compound & space group & case & theory & remark & result \\
\hline
wurtzite GaN & - & pair made of Ga-site B and the N self-interstitial (B$_{\mathrm{Ga}}$–N$_{\mathrm{i}}$), charge +1, spin 1, about Cs symmetry, nucleus: Ga with 4 N at 1.90 to 1.96 Å, 2.74 Å from the atom with the most spin, mean of 2 alike & r2SCAN on HSE06 geometries & - & quadrupole coupling eQVzz/h of ⁶⁹Ga 42.6 MHz; net spin on the atom (in its Voronoi cell) 0.033 electrons \\
InGaZnO4 & P2/m & Li on Zn's site, Ga and Zn ordered in rows, charge 0, spin 1/2, about C1 symmetry, nucleus: Ga with 5 O at 1.87 to 2.12 Å, 1.91 Å from the atom with the most spin & PBEsol on HSE06 geometries & the sign means little, as η is near 1 & quadrupole coupling eQVzz/h of ⁶⁹Ga -8.39 MHz \\
β-Ga$_2$O$_3$ & C2/m & Ga vacancy (VGa), charge +1, spin 1, on the Ga site with 4 O at a mean 1.84 Å, about C1 symmetry, nucleus: Ga with 6 O at 1.90 to 2.12 Å, 1.97 Å from the atom with the most spin & PBEsol on HSE06 geometries & a lower, rearranged state exists; the state is in doubt & quadrupole coupling eQVzz/h of ⁶⁹Ga 16.1 MHz; net spin on the atom (in its Voronoi cell) -0.006 electrons \\